Crystal & Case & Theory & Remark & ¹⁷O quadrupole coupling constant (C_Q) [MHz] & Asymmetry parameter η of the electric field gradient tensor \\
\hline
low-density non-crystalline InGaZnO4 (mass density 4.75 g/cm³) & O atom (bonded to 1 Ga and 2 Zn; 3.91 Å from the defect) at interstitial H (charge -1; as a hydroxyl; nearest metals Zn at 2.6 Å, Zn at 2.6 Å, In at 2.7 Å, Ga at 2.8 Å and Ga at 3.1 Å) & r2SCAN & such values missed their lab check; a learned potential made the glass; metals trap two of the electrons, and in HSE06 such forms are almost never as stable as charge +1 & 4.41 & 0.71 \\